Calculations on the gas-phase reaction GeMe(NH2)3 → Ge(NH2)3 + Me with a collision-limit estimate on ωB97M-V//PBE0-D3(BJ) (remark: not checked against measurements) yield a log10(k∞,max/s⁻¹) at 200 °C of -17.6, a log10(k∞,max/s⁻¹) at 300 °C of -11.3 and a log10(k∞,max/s⁻¹) at 400 °C of -7.0.
With a collision-limit estimate on ωB97M-V//PBE0-D3(BJ), we obtain for the gas-phase reaction Ru(tfac)2 → Ru(tfac) + tfac (tfac: trifluoroacetylacetonato) (remark: not checked against measurements; a ground state's spin is unsure) a log10(k∞,max/s⁻¹) at 200 °C of -26.6, a log10(k∞,max/s⁻¹) at 300 °C of -18.2 and a log10(k∞,max/s⁻¹) at 400 °C of -12.3.
With a collision-limit estimate on CCSD(T)//PBE0-D3(BJ), we obtain for the gas-phase reaction BF3(SMe2) → BF3 + Me2S (remark: not checked against measurements; at the collision or kT/h limit) a log10(k∞,max/s⁻¹) at 200 °C of 13.0.
With a collision-limit estimate on r²SCAN-D4//PBE0-D3(BJ), we obtain for the gas-phase reaction ZnI2 → ZnI + I (remark: not checked against measurements) a log10(k∞,max/s⁻¹) at 200 °C of -16.6, a log10(k∞,max/s⁻¹) at 300 °C of -10.7 and a log10(k∞,max/s⁻¹) at 400 °C of -6.6.
Calculations on the gas-phase reaction Hf(NHMe)4 → Hf(NHMe)3 + NHMe with a collision-limit estimate on CCSD(T)//PBE0-D3(BJ) (remark: not checked against measurements) yield a log10(k∞,max/s⁻¹) at 200 °C of -26.1, a log10(k∞,max/s⁻¹) at 300 °C of -18.3 and a log10(k∞,max/s⁻¹) at 400 °C of -12.7.
Calculations on the gas-phase reaction GeMe2Cl2 → GeMeCl2 + Me with a collision-limit estimate on ωB97M-V//PBE0-D3(BJ) (remark: not checked against measurements) yield a log10(k∞,max/s⁻¹) at 200 °C of -17.6, a log10(k∞,max/s⁻¹) at 300 °C of -11.3 and a log10(k∞,max/s⁻¹) at 400 °C of -6.9.
Calculations on the gas-phase reaction [MoCp(CO)3]2 → 2 MoCp(CO)3 with a collision-limit estimate on PBE0-D3(BJ) (remark: not checked against measurements) yield a log10(k∞,max/s⁻¹) at 200 °C of 3.4, a log10(k∞,max/s⁻¹) at 300 °C of 6.6 and a log10(k∞,max/s⁻¹) at 400 °C of 8.8.
Calculations on the gas-phase reaction Bi(SiMe3)Cl2 → BiCl2 + SiMe3 with a collision-limit estimate on CCSD(T)//PBE0-D3(BJ) (remark: not checked against measurements) yield a log10(k∞,max/s⁻¹) at 200 °C of -6.2, a log10(k∞,max/s⁻¹) at 300 °C of -1.8 and a log10(k∞,max/s⁻¹) at 400 °C of 1.3.
With a collision-limit estimate on CCSD(T)//PBE0-D3(BJ), we obtain for the gas-phase reaction GaMe(OH)2 → Ga(OH)2 + Me (remark: not checked against measurements) a log10(k∞,max/s⁻¹) at 200 °C of -17.9, a log10(k∞,max/s⁻¹) at 300 °C of -11.7 and a log10(k∞,max/s⁻¹) at 400 °C of -7.3.
With a collision-limit estimate on r²SCAN-D4//PBE0-D3(BJ), we obtain for the gas-phase reaction ZnH(NEtMe) → Zn(NEtMe) + H (remark: not checked against measurements) a log10(k∞,max/s⁻¹) at 200 °C of -19.9, a log10(k∞,max/s⁻¹) at 300 °C of -13.5 and a log10(k∞,max/s⁻¹) at 400 °C of -9.0.
With a collision-limit estimate on CCSD(T)//PBE0-D3(BJ), we obtain for the gas-phase reaction NbF → Nb + F (remark: not checked against measurements; spin-orbit coupling is treated only roughly) a log10(k∞,max/s⁻¹) at 200 °C of -47.1, a log10(k∞,max/s⁻¹) at 300 °C of -36.2 and a log10(k∞,max/s⁻¹) at 400 °C of -28.6.
Calculations on the gas-phase reaction Li(dmap) → Li + dmap (dmap: 1-dimethylamino-2-propoxo) with a collision-limit estimate on r²SCAN-D4//PBE0-D3(BJ) (remark: not checked against measurements) yield a log10(k∞,max/s⁻¹) at 200 °C of -23.8, a log10(k∞,max/s⁻¹) at 300 °C of -16.6 and a log10(k∞,max/s⁻¹) at 400 °C of -11.6.
With a collision-limit estimate on ωB97M(2)//PBE0-D3(BJ), we obtain for the gas-phase reaction NH2Cl → NH2 + Cl (remark: not checked against measurements) a log10(k∞,max/s⁻¹) at 200 °C of -11.8, a log10(k∞,max/s⁻¹) at 300 °C of -6.9 and a log10(k∞,max/s⁻¹) at 400 °C of -3.4.
With a collision-limit estimate on ωB97M(2)//PBE0-D3(BJ), we obtain for the gas-phase reaction GaMe2(OMe) → GaMe(OMe) + Me (remark: not checked against measurements) a log10(k∞,max/s⁻¹) at 200 °C of -16.8, a log10(k∞,max/s⁻¹) at 300 °C of -10.7 and a log10(k∞,max/s⁻¹) at 400 °C of -6.4.
Calculations on the gas-phase reaction GaCl2(NH2) → GaCl2 + NH2 with a collision-limit estimate on ωB97M-V//PBE0-D3(BJ) (remark: not checked against measurements) yield a log10(k∞,max/s⁻¹) at 200 °C of -21.6, a log10(k∞,max/s⁻¹) at 300 °C of -14.7 and a log10(k∞,max/s⁻¹) at 400 °C of -9.9.
With a collision-limit estimate on ωB97M(2)//PBE0-D3(BJ), we obtain for the gas-phase reaction RuF2 → RuF + F (remark: not checked against measurements; spin-orbit coupling is treated only roughly) a log10(k∞,max/s⁻¹) at 200 °C of -40.3, a log10(k∞,max/s⁻¹) at 300 °C of -30.4 and a log10(k∞,max/s⁻¹) at 400 °C of -23.4.
With a collision-limit estimate on PBE0-D3(BJ), we obtain for the gas-phase reaction AlCpCl2 → AlCpCl + Cl (remark: not checked against measurements) a log10(k∞,max/s⁻¹) at 200 °C of -34.0, a log10(k∞,max/s⁻¹) at 300 °C of -25.1 and a log10(k∞,max/s⁻¹) at 400 °C of -18.9.
Calculations on the gas-phase reaction Se(NCO)2 → Se(NCO) + NCO with a collision-limit estimate on PBE0-D3(BJ) (remark: not checked against measurements) yield a log10(k∞,max/s⁻¹) at 200 °C of -9.6, a log10(k∞,max/s⁻¹) at 300 °C of -4.8 and a log10(k∞,max/s⁻¹) at 400 °C of -1.4.
Calculations on the gas-phase reaction PtMe2(PMe3)2 → PtMe2(PMe3) + PMe3 with a collision-limit estimate on ωB97M(2)//PBE0-D3(BJ) (remark: not checked against measurements) yield a log10(k∞,max/s⁻¹) at 200 °C of -1.6, a log10(k∞,max/s⁻¹) at 300 °C of 2.1 and a log10(k∞,max/s⁻¹) at 400 °C of 4.7.
With a collision-limit estimate on ωB97M-V//PBE0-D3(BJ), we obtain for the gas-phase reaction Mo(CO)5(N2) → Mo(CO)4(N2) + CO (remark: not checked against measurements) a log10(k∞,max/s⁻¹) at 200 °C of 2.0, a log10(k∞,max/s⁻¹) at 300 °C of 4.9 and a log10(k∞,max/s⁻¹) at 400 °C of 6.9.
Calculations on the gas-phase reaction LaCl2 → LaCl + Cl with a collision-limit estimate on PBE0-D3(BJ) (remark: not checked against measurements; a ground state's spin is unsure) yield a log10(k∞,max/s⁻¹) at 200 °C of -40.7, a log10(k∞,max/s⁻¹) at 300 °C of -30.9 and a log10(k∞,max/s⁻¹) at 400 °C of -24.0.
Calculations on the gas-phase reaction B(NiPr2)3 → B(NiPr2)2 + NiPr2 with a collision-limit estimate on PBE0-D3(BJ) (remark: not checked against measurements) yield a log10(k∞,max/s⁻¹) at 200 °C of -18.1, a log10(k∞,max/s⁻¹) at 300 °C of -10.9 and a log10(k∞,max/s⁻¹) at 400 °C of -5.9.
With a collision-limit estimate on ωB97M(2)//PBE0-D3(BJ), we obtain for the gas-phase reaction Hf(CF3)(OMe)3 → Hf(OMe)3 + CF3 (remark: not checked against measurements) a log10(k∞,max/s⁻¹) at 200 °C of -16.1, a log10(k∞,max/s⁻¹) at 300 °C of -9.7 and a log10(k∞,max/s⁻¹) at 400 °C of -5.1.
Calculations on the gas-phase reaction Ga(tfac) → Ga + tfac (tfac: trifluoroacetylacetonato) with a collision-limit estimate on r²SCAN-D4//PBE0-D3(BJ) (remark: not checked against measurements) yield a log10(k∞,max/s⁻¹) at 200 °C of -30.1, a log10(k∞,max/s⁻¹) at 300 °C of -21.8 and a log10(k∞,max/s⁻¹) at 400 °C of -16.0.
Calculations on the gas-phase reaction Hf(CH2Ph)(NMe2)3 → Hf(NMe2)3 + CH2Ph with a collision-limit estimate on PBE0-D3(BJ) (remark: not checked against measurements) yield a log10(k∞,max/s⁻¹) at 200 °C of -11.9, a log10(k∞,max/s⁻¹) at 300 °C of -6.3 and a log10(k∞,max/s⁻¹) at 400 °C of -2.3.
With a collision-limit estimate on PBE0-D3(BJ), we obtain for the gas-phase reaction BHMe2 → BMe2 + H (remark: not checked against measurements) a log10(k∞,max/s⁻¹) at 200 °C of -29.0, a log10(k∞,max/s⁻¹) at 300 °C of -21.0 and a log10(k∞,max/s⁻¹) at 400 °C of -15.3.
Calculations on the gas-phase reaction Ta(iBu)Cl4 → TaCl4 + iBu with a collision-limit estimate on r²SCAN-D4//PBE0-D3(BJ) (remark: not checked against measurements) yield a log10(k∞,max/s⁻¹) at 200 °C of -2.4, a log10(k∞,max/s⁻¹) at 300 °C of 1.5 and a log10(k∞,max/s⁻¹) at 400 °C of 4.3.
Calculations on the gas-phase reaction InCl3(NH2Me) → InCl3 + MeNH2 with a collision-limit estimate on CCSD(T)//PBE0-D3(BJ) (remark: not checked against measurements) yield a log10(k∞,max/s⁻¹) at 200 °C of 2.6, a log10(k∞,max/s⁻¹) at 300 °C of 5.3 and a log10(k∞,max/s⁻¹) at 400 °C of 7.2.
With a collision-limit estimate on PBE0-D3(BJ), we obtain for the gas-phase reaction BMe3(NH2Me) → BMe3 + MeNH2 (remark: not checked against measurements; at the collision or kT/h limit) a log10(k∞,max/s⁻¹) at 400 °C of 13.1.
With a collision-limit estimate on PBE0-D3(BJ), we obtain for the gas-phase reaction Hf(NMe2)(OH)3 → Hf(NMe2)(OH)2 + OH (remark: not checked against measurements) a log10(k∞,max/s⁻¹) at 200 °C of -40.5, a log10(k∞,max/s⁻¹) at 300 °C of -30.5 and a log10(k∞,max/s⁻¹) at 400 °C of -23.5.
Calculations on the gas-phase reaction Cu(nacnac)(OH2) → Cu(nacnac) + H2O (nacnac: N,N'-dimethyl-2,4-pentanediiminato) with a collision-limit estimate on CCSD(T)//PBE0-D3(BJ) (remark: not checked against measurements; at the collision or kT/h limit) yield a log10(k∞,max/s⁻¹) at 200 °C of 13.0.
Calculations on the gas-phase reaction ReCl(CO)5 → ReCl(CO)4 + CO with a collision-limit estimate on ωB97M-V//PBE0-D3(BJ) (remark: not checked against measurements) yield a log10(k∞,max/s⁻¹) at 200 °C of 5.0, a log10(k∞,max/s⁻¹) at 300 °C of 7.3 and a log10(k∞,max/s⁻¹) at 400 °C of 8.9.